RbKLiAs (P2₁/m) / DFT (r2SCAN) / average nearest-neighbor distance at the 2-coordinate Li site 2.475 Å
CsRbLiSb (P2₁/m) / DFT (r2SCAN) / average nearest-neighbor distance at the 2-coordinate Li site 2.678 Å